Calculated properties

hexagonal RbHf6O2(CN2)3F15 (space group P-6m2) by r2SCANh => average volume per atom 16 Å^3/atom
hexagonal Fe3Ga2Sn (space group P-6m2) by r²SCAN => D_calc 7.37 g cm⁻³, cohesive energy per atom 3.89 eV per atom, DOS(EF) 0.424 per eV per atom
AgGa2Si2AsP4 (space group P1) by r²SCAN => enthalpy of formation -0.3 eV per atom
trigonal Co4Rh2O9 (space group P-3c1) by r²SCAN => B0 268 GPa